Simulation summary

MoO$_8$TaV (Cm) | r²SCAN | electron effective mass 1.22 m_e
CdO$_2$Sn (P4/nmm) | LDA | electron effective mass 0.45 m_e